DFT results

| formula | symmetry | functional | cohesive energy correction ΔE_coh from AFQMC [eV atom⁻¹] |
|---|---|---|---|
| α-cristobalite germanium oxide | - | AFQMC on cohesion (against r2SCAN) | 0.04 |
| NaBaTeF | P4/nmm | AFQMC on cohesion (against r2SCAN+rVV10) | -0.18 |
| RbKS2 | P-62m | AFQMC on cohesion (against r2SCAN+rVV10) | -0.05 |
| NaYZn2F8 | I422 | AFQMC on cohesion (against r2SCAN) | -0.01 |
| SbSiTe3 | R-3 | AFQMC on cohesion (against r2SCAN) | 0.12 |
| Zr3SiO8 | I-42m | AFQMC on cohesion (against r2SCAN) | 0.10 |
| Mg2AsN3 | Cmc21 | AFQMC on cohesion (against r2SCAN) | 0.04 |
| K4ZnAs2 | R-3m | AFQMC on cohesion (against r2SCAN+rVV10) | -0.17 |